[N12] Cu2Pd5Hf(1 0 0) slab (No. 139), film thickness 10.0 Å: E_vac − E_F = 4.2 eV